Task: estimate the r²SCAN result for a Zn atom (bonded to 4 O; 3.37 Å from the defect) at interstitial H (charge +1; as a hydroxyl; nearest metals In at 2.5 Å, In at 2.6 Å, In at 2.7 Å, Zn at 2.9 Å and Ga at 3.2 Å) in amorphous InGaZnO4 of low density (4.75 g/cm³) (remark: such values missed their lab check; a learned potential made the glass).
Answer: C_Q(⁶⁷Zn) 27.1 MHz and EFG tensor asymmetry 0.46

Task: estimate the HSE06 (partly with r²SCAN force constants) + T-matrix and Boltzmann transport result for a Li interstitial defect (Liᵢ) in wurtzite gallium nitride (P6₃mc) (charge +1, no free-carrier scattering, 1e20 defects/cm³, averaged over directions) (remark: the same calculation in r2SCAN missed its lab check on dopants that give free carriers; the defect's scattering is probably a little low).
Answer: κ_lat at 300 K with defect-induced IFC changes alone (defect mass set to zero) 165 W m-1 K-1

Task: estimate the transition-state theory on rev-vdW-DF2//r²SCAN+rVV10 result for tetrakis(dimethylamido)hafnium adsorbed on a full inhibitor layer of bis(dimethylamino)dimethylsilane (bound by SiMe2(NMe2)2 → SiC6H17N2* + ½ H2; 0.7 per nm²) on pristine Co(0001) (1.47 nm² cell) (remark: not checked against measurements; the inhibitors move aside, over an unknown barrier; with estimated vibrations).
Answer: activation energy for molecular desorption from the Arrhenius equation at 250 °C 1.50 eV, log10 of the rate coefficient for molecular desorption in s⁻¹ at 150 °C 4.4, log10 of the rate coefficient for molecular desorption in s⁻¹ at 250 °C 7.8 and log10 of the rate coefficient for molecular desorption in s⁻¹ at 350 °C 10.1

Task: estimate the ωB97M-V//ωB97X-D3(BJ) result for gaseous PbI3 (name: lead triiodide).
Answer: cation relaxation energy (E_rearranged − E_neutral geometry) -1.11 eV and anion relaxation energy (E_relaxed − E_neutral geometry) -0.61 eV